Q: What does r2SCAN ΔSCF on r2SCAN+rVV10 geometries give for an O atom (bonded to C; 5.3 Å above the adsorbate-free surface's top heavy atom) of intact adsorbed Mo(CO)6 on clean m-HfO2(-111) (at a coverage of 0.76/nm²) (remark: not checked against measurements)?
A: The core-level O 1s binding-energy shift (relative to O bonded to C in gaseous hexacarbonylmolybdenum) is -1.90 eV, the initial-state part of the O 1s shift (relative to O bonded to C in gaseous hexacarbonylmolybdenum) is -0.86 eV and the final-state (screening) part of the O 1s shift (relative to O bonded to C in gaseous hexacarbonylmolybdenum) is -1.04 eV.

Q: What does DFT (PBEsol) give for (Be, Hf)-codoped w-AlN with Be on 4.17% and Hf on 4.17% of cation sites (cell and ions relaxed to zero stress, one Al44Be2Hf2N48 SQS cell, single ferroelectric domain) (remark: not checked against measurements)?
A: The piezoelectric tensor component e33 is 1.72 C/m2, the piezoelectric tensor component e31 is -0.63 C/m2, the piezoelectric tensor component e15 is -0.32 C/m2 and the thin-film piezoelectric stress constant e31,f (clamped) is -1.23 C/m2.

Q: What does r2SCAN+rVV10 give for EtI adsorbed on amorphous SiO2 with 4.1 F per nm² (coverage 0.69 per nm², intact) (remark: one small patch, and a learned potential made the glass; the surface is metastable, as it has a lower form)?
A: The closest-contact distance between adsorbate I and surface F atoms not bonded to each other is 3.22 Å, the maximum change in C–H bond length upon adsorption is 0.002 Å, the maximum change in I–C bond length upon adsorption is 0.001 Å and the largest change in carbon-carbon bond length on adsorption is -0.001 Å.

Task: estimate the r2SCAN+rVV10//rev-vdW-DF2 result for CHCHCHCHC* → CHCHCHC* + CH* on Al/Rh-terminated RhAl(110) (remark: the same calculation in rev-vdW-DF2 missed its lab check).
Answer: Ea from the adsorbed reactant 1.57 eV